crystal; method; remark; formation energy (reference species: CH4(g), H2(g)) [eV]
CH3CH2CH2CH on Ru(10-15); optB88-vdW//rev-vdW-DF2; the same calculation in rev-vdW-DF2 missed its lab check; 1.98